DFT results

crystal; case; functional; remark; result
non-crystalline SiO2 with 4.1 surface OH groups per square nanometer; "reaction O-H* + MoF6 → O-MoF5* + HF at a full inhibitor layer of butylphosphonic acid (bound by BuPO3H2 + OH* → PC4H10O3* + H2O; 3.4 per nm²), less one molecule per cell,, 1.45 nm² of surface per supercell"; rev-vdW-DF2//r²SCAN+rVV10; "not checked against measurements; an unconfirmed saddle; one patch of a glass that a learned potential made; the slab has a lower form"; "transition-state energy (relative to the separated reactants) 0.64 eV; activation barrier (from the adsorbed state) 1.42 eV"
clean (110) facet of W; "reaction MoOCl4 → MoOCl3* + Cl* at a full inhibitor layer of ethanol (bound by EtOH → C2H5O* + ½ H2; 6.7 per nm²), 1.48 nm² of surface per supercell"; rev-vdW-DF2//r²SCAN+rVV10; "not checked against measurements; the top may be a constrained point on the way into the layer"; transition-state energy (relative to the separated reactants) 0.14 eV
clean (0001) facet of Ru; "reaction Ru(dmbd)(CO)3 → C9H9O3Ru* + H* (by C-H scission; Ru(dmbd)(CO)3 = tricarbonyl(2,3-dimethylbutadiene)ruthenium) at a full inhibitor layer of bis(dimethylamino)dimethylsilane (bound by SiMe2(NMe2)2 → SiC6H17N2* + ½ H2; 1.9 per nm²), 1.57 nm² of surface per supercell"; r²SCAN+rVV10; "not checked against measurements; an unconfirmed saddle; the inhibitors move aside, over an unknown barrier"; "transition-state energy (relative to the separated reactants) 0.73 eV; activation barrier (from the adsorbed state) 1.28 eV; shift of the transition-state energy by the inhibitor (inhibited less uninhibited surface, each at its best site) 4.59 eV"
clean (111) facet of Cu; "reaction HfCp(NMe2)3 → C11H22HfN3* + H* (by C-H scission; HfCp(NMe2)3 = (cyclopentadienyl)tris(dimethylamido)hafnium) at a full inhibitor layer of CF3COOH (bound by CF3COOH → C2O2F3* + ½ H2; 6.1 per nm²), 1.48 nm² of surface per supercell"; r²SCAN+rVV10; "not checked against measurements; a higher saddle may lie on the way; a surface atom is drawn up, over an unknown barrier; an unconfirmed saddle; the inhibitors move aside, over an unknown barrier"; "transition-state energy (relative to the separated reactants) 1.92 eV; shift of the transition-state energy by the inhibitor (inhibited less uninhibited surface, each at its best site) 2.56 eV"